Simulation summary

Y3AgGa12 [P4/mmm], neutral Y vacancy (site 2 of 2), 32-atom cell, from the pure elements | SCAN+rVV10 (remark: doubtful: it includes the strain energy of another functional's geometry) | defect formation enthalpy ΔHf 3.19 eV
Pt6AuGa [P4/mmm], neutral Ga vacancy, 32-atom cell, from the pure elements | DFT-HSE06 (remark: doubtful: it includes the strain energy of another functional's geometry) | defect formation enthalpy ΔHf 2.91 eV
Mg3Y3AuAgCu [P3], neutral antisite Ag on the Mg sublattice, 27-atom cell, μi = μi(pure element) | DFT-r2SCAN | defect formation enthalpy ΔHf 0.02 eV
RuIrO4 [Cmmm], neutral vacancy on the O sublattice (next to 2 Ir and 1 Ru), 24-atom cell, μi = μi(pure element) | DFT-r2SCAN | defect formation enthalpy ΔHf 3.81 eV
ZrNb4VN6 [R3], neutral antisite Nb on the Zr sublattice, 48-atom cell, μi = μi(pure element) | DFT-r2SCAN | defect formation enthalpy ΔHf 1.01 eV
Pd7Al [Fm-3m], neutral vacancy on the Pd sublattice (next to 12 Pd), Al-rich case, periodic cell with 32 atoms | DFT-PBEsol | defect formation enthalpy ΔHf 1.30 eV
In3Ga5P8 [Amm2], neutral Li interstitial, 32-atom cell, μi = μi(pure element) | DFT-PBEsol | defect formation enthalpy ΔHf 0.35 eV
TaRhNi4 [F-43m], neutral antisite Rh on the Ni sublattice, 24-atom cell, μi = μi(pure element) | DFT (LDA) | defect formation enthalpy ΔHf 0.58 eV
In2HfSe3 [P21/m], neutral vacancy on the Hf sublattice, 48-atom cell, μi = μi(pure element) | DFT (LDA) (remark: doubtful: it includes the strain energy of another functional's geometry) | defect formation enthalpy ΔHf 4.17 eV
RbSbS2 [P-1], neutral Rb vacancy (site 1 of 2), 32-atom cell, from the pure elements | DFT (LDA) (remark: doubtful: it includes the strain energy of another functional's geometry) | defect formation enthalpy ΔHf 3.65 eV
Fe4RhPt [F-43m], neutral Fe-on-Rh antisite, 24-atom cell, from the pure elements | DFT-r2SCAN | defect formation enthalpy ΔHf 0.67 eV
IrCuO4 [I41md], neutral vacancy on the Ir sublattice, 24-atom cell, μi = μi(pure element) | DFT-HSE06 (remark: doubtful: it includes the strain energy of another functional's geometry) | defect formation enthalpy ΔHf 8.60 eV
CrPt2Al [P4/mmm], neutral vacancy on the Cr sublattice, 32-atom cell, μi = μi(pure element) | r2SCAN+rVV10 | defect formation enthalpy ΔHf 1.10 eV
Ga7P2As4Sb [Cm], neutral antisite P on the Ga sublattice (site 7 of 7), 42-atom cell, μi = μi(pure element) | DFT-HSE06 (remark: doubtful: it includes the strain energy of another functional's geometry) | defect formation enthalpy ΔHf 3.04 eV
Al4P3As [Amm2], neutral vacancy on the P sublattice (site 2 of 4), 32-atom cell, μi = μi(pure element) | DFT-r2SCAN | defect formation enthalpy ΔHf 4.71 eV
PdAu14In [Amm2], neutral H interstitial, 32-atom cell, μi = μi(pure element) | mBEEF (remark: doubtful: it includes the strain energy of another functional's geometry) | defect formation enthalpy ΔHf 0.60 eV
YScIn2N4 [I4/mmm], neutral vacancy on the Y sublattice, 32-atom cell, μi = μi(pure element) | DFT-r2SCAN | defect formation enthalpy ΔHf 9.59 eV
Cd5S2Se2Te [P1], neutral vacancy on the Cd sublattice (next to 3 S and 1 Se), 30-atom cell, μi = μi(pure element) | r2SCAN+SOC (remark: doubtful: it includes the strain energy of another functional's geometry) | defect formation enthalpy ΔHf 3.88 eV
Sc2Hf2N3 [P-1], neutral C interstitial, 28-atom cell, from the pure elements | DFT-PBEsol | defect formation enthalpy ΔHf -1.69 eV
AuInSb [P3m1], neutral vacancy on the Au sublattice, 27-atom cell, μi = μi(pure element) | DFT (LDA) (remark: doubtful: it includes the strain energy of another functional's geometry) | defect formation enthalpy ΔHf 0.40 eV
Hf2VN3 [P-3m1], neutral vacancy on the vanadium sublattice, 24-atom cell, μi = μi(pure element) | DFT-HSE06 (remark: doubtful: it includes the strain energy of another functional's geometry) | defect formation enthalpy ΔHf -1.86 eV
LiFePO4 [Cmcm], neutral antisite P on the Li sublattice, 28-atom cell, μi = μi(pure element) | DFT-PBEsol | defect formation enthalpy ΔHf 6.56 eV
Fr2KNiF6 [I4/mmm], neutral H interstitial, 30-atom cell, μi = μi(pure element) | DFT-r2SCAN (remark: doubtful: it includes the strain energy of another functional's geometry) | defect formation enthalpy ΔHf 2.90 eV
Sc5Al3N8 [P4mm], neutral O interstitial, 32-atom cell, μi = μi(pure element) | r2SCAN+D3(BJ) | defect formation enthalpy ΔHf -0.18 eV
MnPd12Sb3 [P4/mmm], neutral vacancy on the Pd sublattice (site 2 of 5), 32-atom cell, μi = μi(pure element) | DFT-PBEsol | defect formation enthalpy ΔHf 1.08 eV
W3MoS5Te3 [Pm], neutral vacancy on the S sublattice (site 5 of 5), 24-atom cell, μi = μi(pure element) | optB88-vdW (remark: doubtful: it includes the strain energy of another functional's geometry) | defect formation enthalpy ΔHf 3.87 eV
Ca4HfNb3N8 [R-3m], neutral vacancy on the Ca sublattice (site 1 of 2), 32-atom cell, μi = μi(pure element) | DFT-HSE06 (remark: doubtful: it includes the strain energy of another functional's geometry) | defect formation enthalpy ΔHf 2.51 eV
CsRbTeSe [P3m1], neutral Te self-interstitial, 36-atom cell, μi = μi(pure element) | AM05 (remark: doubtful: it includes the strain energy of another functional's geometry) | defect formation enthalpy ΔHf 0.78 eV
Ga6Al2P5Sb3 [R3m], neutral antisite P on the Al sublattice (site 2 of 2), 48-atom cell, μi = μi(pure element) | TM (remark: doubtful: it includes the strain energy of another functional's geometry) | defect formation enthalpy ΔHf 1.64 eV
alpha-OsP4, neutral vacancy on the P sublattice (next to 2 Os and 2 P), P-rich case, periodic cell with 30 atoms | TM (remark: doubtful: it includes the strain energy of another functional's geometry) | defect formation enthalpy ΔHf 3.62 eV
HfRhPdSn [F-43m], neutral vacancy on the Pd sublattice, 32-atom cell, μi = μi(pure element) | DFT-HSE06 (remark: doubtful: it includes the strain energy of another functional's geometry) | defect formation enthalpy ΔHf 1.05 eV
In3GaAl3P7 [Imm2], neutral Li interstitial, 28-atom cell, μi = μi(pure element) | MACE-MPA-0 (machine-learned potential) | defect formation enthalpy ΔHf 0.03 eV